{"formula": "rock-salt BaTe", "case": "bismuth substitutional on tellurium, 1 in 16", "xc": "r²SCAN+D4", "net spin magnetisation per cell [μ_B]": 1, "largest local spin magnetic moment μ_spin [μ_B]": 0.450}
{"formula": "In₂AlSb₃", "sg": "No. 156", "case": "neutral antimony vacancy (next to 4 In), 24-atom cell, from the pure elements", "xc": "PET-OMat-S (machine-learned potential)", "formation energy [eV]": 2.0}
{"formula": "CoSe", "sg": "No. 164", "case": "antimony substitutional on cobalt, 1 in 18", "xc": "GGA-PBEsol", "ΔE_sub [eV]": 2.7}
{"formula": "NaBi", "case": "slab cut parallel to the (110) plane, about 12 Å thick ({100} on the underlying cubic axes)", "xc": "GGA-PBEsol", "remark": "doubtful", "electronic DOS in a window of about ±0.2 eV centered on the Fermi energy [states/eV per atom]": 0.613}
{"formula": "Hf₂SiAs₃", "sg": "No. 115", "case": "lead substitutional on arsenic (8-fold site), 1 in 12", "xc": "revTPSS", "remark": "doubtful: it includes the strain energy of another functional's geometry", "ΔE_sub [eV]": 2.5}
{"formula": "Ga₂SeS", "case": "atomically thin sheet", "xc": "PBE+D3", "remark": "doubtful", "conduction band minimum below the vacuum level [eV]": 3.7}
{"formula": "Ga₃Al₂NP₄", "sg": "No. 160", "case": "(11-20) face, 5.6 Å film", "xc": "GGA-PBEsol", "average nearest-neighbor distance [angstrom]": 2.192, "slab thickness between the outermost nuclei [angstrom]": 4.335, "shortest interatomic distance [angstrom]": 1.811}
{"formula": "Pt2Au", "sg": "C2/c", "xc": "LAK", "theoretical band gap [eV]": 0.0}